When the point defect P_S in O3-type sodium thiochromite (1 in 14) is calculated with r²SCAN+rVV10, the net spin magnetization integrated over the cell is 20 Bohr magnetons and the highest spin magnetic moment among all atomic sites is 2.809 Bohr magnetons. We ran TPSS on the point defect N_O in beryllium monoxide (BeO) in #136 (12.5% N) and found that its net spin magnetization integrated over the cell is 1 Bohr magnetons and its highest spin magnetic moment among all atomic sites is 0.473 Bohr magnetons. We ran PBE on the neutral point defect v_Ga (site 3 of 4) in ordered In0.2Ga0.8P in #8 (30-atom cell) (remark: doubtful) and found that its net spin magnetization integrated over the cell is 0.997 Bohr magnetons. We ran LDA on the neutral point defect v_P (site 2 of 3) in InAl4P3As2 in #8 (30-atom cell) (remark: doubtful) and found that its net spin magnetization integrated over the cell is 0.000 Bohr magnetons and its highest spin magnetic moment among all atomic sites is 0.000 Bohr magnetons. When the point defect Zn_Ga (site 2 of 2) in YGa2N3 in #156 (1 in 8) is calculated with PBEsol+U, the net spin magnetization integrated over the cell is 0.999 Bohr magnetons and the highest spin magnetic moment among all atomic sites is 0.144 Bohr magnetons. When a neutral P vacancy in chalcopyrite MgSiP2 in I-42d (32-atom cell) is calculated with LDA (remark: doubtful: the moment doesn't fit the electron count, so bands are partly filled on this k-mesh), the net spin magnetization integrated over the cell is 0.899 Bohr magnetons and the highest spin magnetic moment among all atomic sites is 0.081 Bohr magnetons. We ran LDA on the neutral point defect v_Al (site 6 of 6) in Al3PAs2 in #156 (36-atom cell) (remark: doubtful) and found that its net spin magnetization integrated over the cell is 0.000 Bohr magnetons and its highest spin magnetic moment among all atomic sites is 0.000 Bohr magnetons. When the neutral point defect v_O (site 3 of 6) in Ba3HfTi2O9 in #25 (30-atom cell) is calculated with r²SCAN (remark: doubtful: the moment doesn't fit the electron count, so bands are partly filled on this k-mesh), the net spin magnetization integrated over the cell is 1.875 Bohr magnetons and the highest spin magnetic moment among all atomic sites is 0.344 Bohr magnetons. We ran PBE+rVV10L on the neutral point defect Va_C (next to 1 Ga and 3 V) in GaVC2 in #160 (28-atom cell) and found that its net spin magnetization integrated over the cell is 1.965 Bohr magnetons and its highest spin magnetic moment among all atomic sites is 0.388 Bohr magnetons. When a neutral Zn vacancy (next to 4 Te) in Zn3SSeTe in P3m1 (36-atom cell) is calculated with PBE (remark: doubtful), the net spin magnetization integrated over the cell is 0.222 Bohr magnetons and the highest spin magnetic moment among all atomic sites is 0.034 Bohr magnetons. We ran rev-vdW-DF2 on the point defect As_Se (site 1 of 3) in HfZrSSe3 in #156 (1 in 12) (remark: doubtful) and found that its net spin magnetization integrated over the cell is 0.148 Bohr magnetons and its highest spin magnetic moment among all atomic sites is 0.026 Bohr magnetons. We ran PBE on the point defect F_O in red copper oxide (Cu2O) in #224 (1 in 8) (remark: doubtful) and found that its net spin magnetization integrated over the cell is 0.087 Bohr magnetons and its highest spin magnetic moment among all atomic sites is 0.003 Bohr magnetons. We ran PBE on the neutral point defect Si_Ir in IrCo3Si4 in #146 (32-atom cell) (remark: doubtful: the moment doesn't fit the electron count, so bands are partly filled on this k-mesh) and found that its net spin magnetization integrated over the cell is 0.691 Bohr magnetons and its highest spin magnetic moment among all atomic sites is 0.064 Bohr magnetons. When the point defect Hg_Ga in ScCu2GaO4 in #164 (1 in 4) is calculated with r²SCAN, the net spin magnetization integrated over the cell is 1 Bohr magnetons and the highest spin magnetic moment among all atomic sites is 0.093 Bohr magnetons. We ran LAK on the point defect Te_P in Al3NPAs in #156 (1 in 4) (remark: doubtful) and found that its net spin magnetization integrated over the cell is 0.083 Bohr magnetons and its highest spin magnetic moment among all atomic sites is 0.014 Bohr magnetons. When the neutral point defect Se_Sb in Na3SbSe3 in #198 (28-atom cell) is calculated with PBE, the net spin magnetization integrated over the cell is 0.998 Bohr magnetons and the highest spin magnetic moment among all atomic sites is 0.177 Bohr magnetons.